formula & symmetry & method & min. optical phonon freq. at Γ (imag. as negative) [cm^-1] \\
\hline
Ti3Ir2NiZn3 & No. 189 & MACE-MPA-0 (machine-learned potential) & 61.81 \\